Th2Te3Se [P21/m] by DFT-HSE06 -> calculated least direct gap 0.45 eV, calculated band gap with spin-orbit coupling 0.13 eV